First-principles data

[r2SCAN] Sc2CuAl [P4/mmm]: DOS near E_F (about ±0.4 eV) = 0.637 states/eV per atom
[PBEsol] Heusler FeCo2Ge [Fm-3m], Pb atom occupying a Co lattice site, site fraction 1/16: DOS near E_F (about ±0.4 eV) = 1.040 states/eV per atom, near-E_F spin polarization = -62.54 %, total spin magnetic moment of the cell = 41.27 Bohr magnetons, max. atomic spin moment m_s = 2.799 Bohr magnetons
[HISS] HfTa2Nb3C6 [P3m1], neutral Ta vacancy (site 1 of 2), 48-atom cell: DOS near E_F (about ±0.4 eV) = 0.230 states/eV per atom
[PBEsol] ScNi3Ga2 [P63/mmc]: DOS near E_F (about ±0.4 eV) = 0.505 states/eV per atom, isotropic shear modulus μ (Hill approximation) = 69.77 GPa, Young's modulus (Voigt–Reuss–Hill average) = 181.2 GPa, C11 = 269.3 GPa, C12 = 122.9 GPa, C13 = 92.54 GPa
[PBEsol] HfOsP [P31m], Se substituting for P (next to 6 Hf and 3 Os), 1 in 9: DOS near E_F (about ±0.4 eV) = 0.440 states/eV per atom
[MS-B86bl] Ta3InB2 [P63/mmc], neutral In vacancy, 36-atom cell: DOS near E_F (about ±0.4 eV) = 0.403 states/eV per atom
[revTPSS] Si4GeSn3 [P3m1], neutral missing Si atom (site 3 of 4), 32 atoms per supercell: DOS near E_F (about ±0.4 eV) = 0.143 states/eV per atom
[r2SCAN+rVV10] ZrCoZn [P31m], Au atom occupying a Co lattice site (9-fold site), site fraction 1/9: DOS near E_F (about ±0.4 eV) = 0.748 states/eV per atom
[HISS] D022 VAl3 [I4/mmm], Re substituting for Al (site 2 of 2), 1 in 27: DOS near E_F (about ±0.4 eV) = 0.253 states/eV per atom
[r2SCAN] TiIrGe [Pnma], neutral H interstitial, 24 atoms per supercell: DOS near E_F (about ±0.4 eV) = 0.604 states/eV per atom
[vdW-DF-C09] HfZrVS6 [R3], neutral Hf interstitial, 36 atoms per supercell: DOS near E_F (about ±0.4 eV) = 0.394 states/eV per atom, near-E_F spin polarization = 86.45 %, total spin magnetic moment of the cell = 7.984 Bohr magnetons, max. atomic spin moment m_s = 1.671 Bohr magnetons
[PBEsol] Cu4Pd3In3Sn2 [Cm]: DOS near E_F (about ±0.4 eV) = 0.390 states/eV per atom
[BEEF-vdW] MgPtCu4 [F-43m]: DOS near E_F (about ±0.4 eV) = 0.356 states/eV per atom
[PBEsol] Ni5Si3 [P63/mcm], neutral missing Si atom, 32 atoms per supercell (remark: doubtful: the average over energy may be far from the value at the Fermi level itself, and can even change the other way): DOS near E_F (about ±0.4 eV) = 0.403 states/eV per atom
[r2SCAN] CoPtNiSi3 [R3m], neutral Si vacancy (next to 1 Co, 3 Ni, 3 Pt and 3 Si), 24-atom cell: DOS near E_F (about ±0.4 eV) = 0.472 states/eV per atom
[r2SCAN-L] MgGa2 [I4/mmm], Zn atom occupying a Mg lattice site, site fraction 1/9: DOS near E_F (about ±0.4 eV) = 0.383 states/eV per atom
[v2-sregTM] Nb4N5 [I4/m]: DOS near E_F (about ±0.4 eV) = 0.240 states/eV per atom
[r2SCAN] Pd2Ge [P31m], Mn atom occupying a Ge lattice site (site 1 of 2), site fraction 1/9: DOS near E_F (about ±0.4 eV) = 0.295 states/eV per atom, near-E_F spin polarization = 6.68 %, total spin magnetic moment of the cell = 4.86 Bohr magnetons, max. atomic spin moment m_s = 4.231 Bohr magnetons
[r2SCAN] Ba3Mg2Al7 [C2/m], Li atom occupying a Mg lattice site, site fraction 1/6: DOS near E_F (about ±0.4 eV) = 0.416 states/eV per atom
[HSE06] NiCuTe [F-43m], neutral missing Te atom, 24 atoms per supercell: DOS near E_F (about ±0.4 eV) = 0.409 states/eV per atom
[r2SCAN] Pd7Ag5 [Pmm2], neutral missing Pd atom (site 3 of 5), 36 atoms per supercell: DOS near E_F (about ±0.4 eV) = 0.783 states/eV per atom
[r2SCAN+rVV10] Ti2Fe3Ge2 [R3m]: DOS near E_F (about ±0.4 eV) = 0.565 states/eV per atom, near-E_F spin polarization = -45.22 %, max. atomic spin moment m_s = 1.582 Bohr magnetons
[PBEsol] Sc10In3Te3 [P-62m], neutral Sc on the In site, 32 atoms per supercell: DOS near E_F (about ±0.4 eV) = 0.973 states/eV per atom
[N12] K4Au7Ge2 [R-3m], Al atom occupying a Ge lattice site, site fraction 1/4: DOS near E_F (about ±0.4 eV) = 0.250 states/eV per atom
[PBEsol] CaMgAu4In2 [C2/m]: DOS near E_F (about ±0.4 eV) = 0.324 states/eV per atom
[PBEsol] RuAgO4 [I41/a]: DOS near E_F (about ±0.4 eV) = 0.497 states/eV per atom
[HSEsol] Ag5Cu4 [I4/mmm], Ni atom occupying a Cu lattice site (8-fold site), dopant: Ni, 25%: DOS near E_F (about ±0.4 eV) = 0.248 states/eV per atom
[PBEsol] In2PSb [P-1], Ge atom occupying a P lattice site (6-fold site), site fraction 1/9: DOS near E_F (about ±0.4 eV) = 0.336 states/eV per atom
[r2SCAN] MnRh3Zn4 [P4/mmm]: DOS near E_F (about ±0.4 eV) = 0.450 states/eV per atom, near-E_F spin polarization = -12.41 %, max. atomic spin moment m_s = 3.961 Bohr magnetons
[LDA] Ti4N2PSb [P-6m2], neutral Ti on the Sb site, 32 atoms per supercell: DOS near E_F (about ±0.4 eV) = 0.585 states/eV per atom
[r2SCAN] Pt7Ag5 [P2/m]: DOS near E_F (about ±0.4 eV) = 0.783 states/eV per atom
[HSE12s] Ta3S2 [I4/mmm], Hf atom occupying a Ta lattice site (10-fold site), site fraction 1/15: DOS near E_F (about ±0.4 eV) = 0.401 states/eV per atom